With HISS, we obtain for a C vacancy near the interface of nitrided SiO2 on the polar faces of 4H-SiC (3.8 Å into the 4H-SiC from interface 1, the Si face, (0001), of 4H-SiC against nitrided SiO2) (remark: one site in one model; shallow levels aren't counted) an equilibrium charge state for EF = E_VBM of 4H-SiC of 2 e and a stable charge state at the CBM of 4H-SiC of -2 e.